{"compound": "alpha-calcium fluoride", "system": "Ru replacing Ca (Ru_{Ca})", "method": "HSE", "remark": "this charge state isn't settled", "distance from the Ru atom to its nearest neighbour, F (charge -2) [Å]": 2.13, "displacement of the Ru atom from the lattice site (charge -2) [Å]": 1.34, "distance from the Ru atom to its nearest neighbour, F (charge -3) [Å]": 2.10, "displacement of the Ru atom from the lattice site (charge -3) [Å]": 1.12}